Formula; Space group; System; Theory; Remark; Result; measured
cubic lithium cesium molybdate; -; -; PBE+U; -; mean atomic volume 22 Å³ per atom; -
Mg2GeSnO6; Cc, no. 9; -; MS2; -; calculated direct band gap 2.631 eV; -
MoNbTi2O8; C2/m; at 2 GPa; DFT (PBEsol); -; "mean density of states in a window of roughly ±0.4 eV centred on EF 0.438 states/eV per atom; spin polarization P close to the Fermi level 19.94 %; highest spin moment of any atom 0.647 μB"; -
CuSbZr2O6; P4/mmm; -; SevenNet-0 (machine-learned potential); -; formation energy per atom -1.9 eV/atom; -
B1 silver(I) chloride; -; (110)-plane biaxial strain: -3%; DFT (PBEsol); -; "frequency of the lowest Γ-point optical mode (negative values denote imaginary frequencies) 88.15 1/cm; mean electronic dielectric constant ε∞ 5.521; direction-averaged n(0) 2.350"; "unstrained AgCl (Fm-3m): electronic permittivity = 4 (table mostly at 300 K); unstrained AgCl (cubic, Fm-3m): refractive index = 2.071 (293 K)"
w-boron nitride; -; -; DFT (PBEsol); -; static dielectric constant ε0 7; BN (cubic): static permittivity = 7.1 (polycrystal, 298 K, hot-pressed compact of crystallites, infrared reflectivity oscillator analysis)
BaB6 (barium hexaboride); Pm-3m, no. 221; (111)-plane biaxial strain: +3%; r2SCAN meta-GGA; without LO-TO splitting; highest Γ-point phonon frequency 1058 1/cm; -
Ca2CdSnCl8; P4mm; at 1.5 GPa; SevenNet-0+D3(BJ) (machine-learned potential); -; mean atomic volume 25 Å³ per atom; -
InAlO3; Imma; -; DFT (PBEsol); -; "frequency of the lowest Γ-point optical mode (negative values denote imaginary frequencies) 15.74 1/cm; mean electronic dielectric constant ε∞ 4.456; direction-averaged n(0) 2.111"; -
NiAgCu2In2; P-6m2, no. 187; external pressure of 4.5 GPa; rSCAN; -; mean density of states in a window of roughly ±0.2 eV centred on EF 0.300 states/eV per atom; -
GaAl3O6; R-3, no. 148; ordered R-3 structure with 50% unlike-atom pairs; PBEsol+D3; doubtful: it includes the strain energy of another functional's geometry; total energy with respect to the R3-ordered phase 3.060 meV atom⁻¹; -
Cd3SSeTe; P3m1, no. 156; -; SevenNet-0 (machine-learned potential); -; "elastic modulus C44 10.20 GPa; Poisson's ratio (Voigt–Reuss–Hill average) 0.370; vL (polycrystal) 3.296 km/s; S-wave velocity of the polycrystalline material 1.499 km/s; ΘD (elastic) 160.8 K"; -